{"formula": "HfPtS3Se", "sg": "Pm", "case": "2D slab, 2-layer stack", "xc": "r²SCAN+D3(BJ)", "calculated minimum direct band gap [eV]": 1.196}
{"formula": "Mg2SSe", "sg": "Pmmn", "case": "(010) slab, 21.3 Å thick film", "xc": "SCAN", "calculated minimum direct band gap [eV]": 2.807}
{"formula": "CsHSe", "sg": "R3m", "case": "(11-20) slab, 8.4 Å thick film", "xc": "hybrid DFT (HSE06)", "calculated minimum direct band gap [eV]": 3.513}
{"formula": "Cs2MoO2S2", "sg": "C2/c", "case": "(001) surface, 13.1 Å film", "xc": "hybrid DFT (HSE06)", "calculated minimum direct band gap [eV]": 3.473}
{"formula": "Ca2MoO5", "sg": "C2", "case": "(100) slab, 4.3 Å thick film", "xc": "hybrid DFT (HSE06)", "calculated minimum direct band gap [eV]": 4.012}
{"formula": "AgZn2AlSe4", "sg": "I-42m", "case": "(100) slab, 8.6 Å thick film", "xc": "HISS", "calculated minimum direct band gap [eV]": 2.653}
{"formula": "BaAgSF", "sg": "P4/nmm", "case": "(100) slab, 4.2 Å thick film", "xc": "hybrid DFT (HSE06)", "calculated minimum direct band gap [eV]": 2.277}
{"formula": "TlSe-type InGaTe2", "case": "(100) slab, 8.3 Å thick film", "xc": "HISS", "calculated minimum direct band gap [eV]": 1.096}